First-principles data

gaseous Ni(OAc) (name: (acetato)nickel) was studied in r2SCAN-D4//ωB97X-D3(BJ) (remark: not checked against measurements), where its vertical ionization energy equals 7.90 eV and its adiabatic ionization energy equals 7.73 eV. The reaction OH* + CF3C2H4SH → C3H4F3S* + H2O on methylated amorphous SiO2 (a model of SiOCH), with 2.8 Si-CH3 and 1.4 OH per nm² (1.45 nm² cell, gas at 10 Pa) was studied in transition-state theory on HSE06-D3(BJ)//r2SCAN+rVV10 (remark: r2SCAN+rVV10 missed its lab check on sticking probabilities; one patch of a glass that a learned potential made; the slab may have a lower form), where its log10 of the net rate per site in s⁻¹, ignoring competing reactions (150 °C) equals -13.2, its log10 of the net rate per site in s⁻¹, ignoring competing reactions (250 °C) equals -10.9, its log10 of the net rate per site in s⁻¹, ignoring competing reactions (350 °C) equals -9.4 and its log10 of the net rate per site in s⁻¹, ignoring competing reactions (450 °C) equals -8.3. Within r²SCAN, Zn hopping between interstitial positions in diamond-cubic Ge [Fd-3m] (path: the lowest for long-range travel, charge +2) (remark: this method missed its lab check) is found to have a migration volume (positive if pressure raises the barrier) of 3.9 Å³, a slope of the migration barrier with tensile biaxial strain in the (001) plane of -23 meV/%, a slope of the migration barrier with tensile strain under uniaxial stress along [110] (minimum over orientations) of -15 meV/% and a slope of the migration barrier with tensile strain under uniaxial stress along [110] (maximum over orientations) of -8 meV/%. Within LAK on r2SCAN geometries, a Zn atom (bonded to 3 O; to 4 O without the defect; 2.18 Å from the defect) at an O vacancy (charge 0; the missing O was bonded to 1 In, 1 Ga and 2 Zn; nearest metals In at 1.5 Å, Ga at 1.8 Å, Zn at 2.2 Å, Zn at 2.7 Å and Ga at 3.5 Å) in amorphous InGaZnO4 cooled from the melt at 3 K/ps (remark: such values missed their lab check; a learned potential made the glass; includes a lasting rearrangement of the glass) is found to have a quadrupole coupling C_Q of ⁶⁷Zn of -35.3 MHz. A Zn atom (neighbours O at 1.95, 1.99, 2.03 and 2.46 Å; H at 1.70 Å; nearest metal Zn at 2.92 Å; 1.7 Å from the defect) at an O vacancy holding one H (charge +1; as H on metal; the missing O was bonded to 1 In, 1 Ga and 2 Zn; nearest metals In at 1.9 Å, Zn at 2.0 Å, Zn at 2.1 Å, Ga at 2.2 Å and Ga at 3.6 Å) in amorphous In-Ga-Zn oxide (In:Ga:Zn = 2:1:1) was studied in r²SCAN (remark: not checked against measurements; a learned potential made the glass; without the cell's charged background, about 0.2 eV higher per unit of positive charge; with the core hole its sign may differ), where its initial-state Zn 1s binding-energy shift (relative to its element's mean in the defect-free film) equals 0.49 eV and its initial-state Zn 1s binding-energy shift (relative to the same atom without the defect) equals 0.43 eV. Within optB88-vdW on rev-vdW-DF2 geometries, an ordered monolayer of the thiol C18H38S (R-SH → RS* + ½ H2, R = octadecyl) on clean TiN(100) surface (3.74 molecules per nm², 1 per cell) (remark: this kind of calculation missed its lab check; such changes were mostly too negative; noisy by about 0.05 eV) is found to have a change in work function on coating of 1.38 eV. Within RPBE, a P interstitial in Ir [Fm-3m] (remark: not checked against measurements) is found to have a formation energy relative to that of P's most stable site of 1.76 eV. Within r2SCAN+rVV10//rev-vdW-DF2, an adsorbed layer of nitrogen atoms on the Si termination of HfSi(210) (lattice constants a > c > b) (1.07 nm² cell) (remark: not checked against measurements; the surface itself rearranges; lies above a mixture of thinner and denser layers in rev-vdW-DF2) is found to have a mean formation energy per adsorbate (9.4 per nm², against N2(g)) of -1.27 eV. Within PBE0-D3(BJ)//ωB97X-D3(BJ), the reactant complex of the gas-phase oxygen transfer RhCl(CO) + N2O → RhOCl(CO) + N2 (triplet) (remark: not checked against measurements) is found to have an enthalpy at 298 K relative to the separated reactants of -23.2 kJ/mol. the gas-phase dissociation SiMe2(SiH3)⁺ → SiMe2 + SiH3⁺ was studied in ωB97M-V//ωB97X-D3(BJ) (remark: not checked against measurements), where its dissociation energy at 0 K equals 3.75 eV. An Ir interstitial in monoclinic HfO2 (net spin 1 μB at charge 0 and 0 μB at charge -1, in a metastable form at charge 0) was studied in HISS (remark: one charge is never the lowest (negative U); such barriers missed their lab check, and real ones can be far lower), where its classical capture barrier from the configuration-coordinate curves (electron capture at charge 0) equals 0.30 eV and its Marcus capture barrier (electron capture at charge 0) equals 0.33 eV. Within PBEsol ΔSCF on r2SCAN+rVV10 geometries, a surface Ru atom (bonded to 9 Ru, and to O of the adsorbate; 1.2 Å below the adsorbate-free surface's top heavy atom) beside intact adsorbed Si(OEt)4 on (2×2)-O_hcp/Ru(0001) at θ_O = 0.25 (coverage 0.99 per nm²) (remark: its lab check passed, but had no case like this) is found to have a core-level Ru 3d5/2 binding energy (from the Fermi level, calibrated to one measured line) of 279.65 eV and a core-level Ru 3d5/2 binding-energy shift (relative to the substrate's own line) of -0.34 eV. Within HSE06 ΔSCF on r2SCAN+rVV10 geometries, a C atom (in C8H11O2Si; bonded to 2 C and Si) of the adsorbed product of the step O-H* + SiPh(OMe)3 → O-SiPh(OMe)2* + MeOH on hydroxyl-covered (0001) face of alpha-Al2O3 bearing 15.3 bridged OH groups per square nanometre (coverage 0.73 per nm²) (remark: its lab check passed, but had no case like this; the product may have lower forms) is found to have a core-level C 1s binding energy (from the vacuum level of the adsorbate-free surface, calibrated to one measured line) of 288.88 eV. Tetrakis(dimethylamido)zirconium adsorbed on a full inhibitor layer of butanethiol (bound by BuSH → C4H9S* + ½ H2; 6.1 per nm²) on Cu (111), bare (1.48 nm² cell) was studied in optB88-vdW//r2SCAN+rVV10 (remark: not checked against measurements), where its molecular adsorption energy (negative if bound) equals -0.68 eV. one F atom replacing one O atom in amorphous In-Ga-Zn oxide (In:Ga:Zn atomic ratio 1:1:2) (charge +1, as a fluoride ion, with F bonded to In at 2.12 Å, Zn at 2.32 Å, Zn at 2.40 Å, In at 2.44 Å) was studied in r²SCAN (remark: a learned potential made the glass), where its highest harmonic wavenumber of the defect's atoms, with the host held equals 364 cm-1 and its Bader charge of that F equals -0.80 e. A C atom (bonded to 3 H and Si; one of 3 alike) of intact adsorbed SiMe3Cl on bare (110)-oriented tungsten surface (coverage 0.88 per nm²) was studied in RPBE ΔSCF on r2SCAN+rVV10 geometries (remark: not checked against measurements; at best metastable, as a reacted form is lower), where its core-level C 1s binding-energy shift (relative to C bonded to 3 H and Si in gaseous SiMe3Cl, after adding the adsorbate-free surface's work function) equals -1.01 eV.